{"compound": "Cs2YbBrCl3", "space_group": "Immm", "method": "HSE06", "CBM effective mass [m0]": 0.41}
{"compound": "Mo2S3Te", "space_group": "P2/m", "method": "r²SCAN+D3(BJ)", "CBM effective mass [m0]": 0.66}
{"compound": "Na₂CdGeO₄", "space_group": "I4̄", "method": "r²SCAN", "CBM effective mass [m0]": 0.37}
{"compound": "CsRbBr₂F₂", "space_group": "Cmcm", "method": "GGA-PBEsol", "CBM effective mass [m0]": 1.13}
{"compound": "Hf₃S₅Te", "space_group": "P31m", "method": "LDA", "CBM effective mass [m0]": 0.55}
{"compound": "Rh4P4SeS3", "space_group": "R3", "method": "BEEF-vdW", "remark": "doubtful", "CBM effective mass [m0]": 0.56}
{"compound": "BiSbSi₃S₉", "space_group": "P6₃", "method": "GGA-PBEsol", "CBM effective mass [m0]": 0.74}
{"compound": "Hf₂TiS₅Se", "space_group": "Cm", "method": "r²SCAN+rVV10", "remark": "doubtful", "CBM effective mass [m0]": 0.68}
{"compound": "Ba2CN2BrI", "space_group": "P1", "method": "r²SCAN", "remark": "doubtful", "CBM effective mass [m0]": 0.46}
{"compound": "InGaS2Se", "space_group": "Cmc21", "method": "LDA", "CBM effective mass [m0]": 0.16}
{"compound": "KNaTlPO₄", "space_group": "I4̄", "method": "GGA-PBEsol", "CBM effective mass [m0]": 0.78}
{"compound": "SrYAuSe₃", "space_group": "P2₁/m", "method": "r²SCAN", "CBM effective mass [m0]": 0.28}
{"compound": "SrCaMg₄O₆", "space_group": "C2/m", "method": "mBEEF", "CBM effective mass [m0]": 0.45}
{"compound": "HfZrH₄S₄", "space_group": "C2/m", "method": "r²SCAN+D3(BJ)", "remark": "doubtful", "CBM effective mass [m0]": 0.64}
{"compound": "HfW₂O₈", "space_group": "C2/m", "method": "r²SCAN+D3(BJ)", "CBM effective mass [m0]": 0.85}
{"compound": "HfZrS3Se", "space_group": "C2/m", "method": "MGGAC", "remark": "doubtful", "CBM effective mass [m0]": 0.64}